Crystal  Symmetry  Functional  Remark  Energy relative to the Pmm2 phase [meV/atom]
CaPbSn₂O₆  P4/mmm  DFT (LDA)  doubtful: it includes the strain energy of another functional's geometry  27.21